r²SCAN+rVV10 gives a surface O atom (bonded to 3 Ti; accepting an H bond from N; 0.1 Å below the adsorbate-free surface's top heavy atom; one of 3 alike) beside reacted Hf(NEtMe)4 (turned into C12H35HfN4 (with H3 from the slab, on O)) on TiN(111), with a full layer of O in the places of the next N, and H on one O in three (coverage 0.62 per nm²) (remark: an idealized termination; other products may be lower) a shortest bond length O-Ti of 2.01 Å, a longest bond length O-Ti of 2.03 Å and a hydrogen-bond length from H to its acceptor (accepted from N) of 1.51 Å.
r²SCAN+rVV10 gives a surface O atom (bonded to 2 Ti, and to Si of the adsorbate; 0.3 Å above the adsorbate-free surface's top heavy atom) beside reacted SiCl4 (split into Cl3Si (on O and Ti) and Cl (on Ti)) on bare anatase TiO2(101) (coverage 0.86 per nm²) (remark: other products may be lower) a shortest bond length O-Ti of 2.08 Å, a longest bond length O-Ti of 2.22 Å and a bond length O-Si (to the adsorbate) of 1.60 Å.